Computed values

* amorphous-phase InGaZnO4, O atom (bonded to 1 In and 2 Ga; 3.15 Å from the defect) at an O vacancy (charge 0; the missing O was bonded to 2 Ga and 1 Zn; nearest metals Ga at 1.6 Å, Ga at 1.6 Å, Zn at 2.0 Å, Zn at 3.8 Å and In at 3.8 Å): LAK on r2SCAN geometries (remark: such values missed their lab check; a learned potential made the glass) ¹⁷O quadrupole coupling C_Q (eQV_zz/h) 5.43 MHz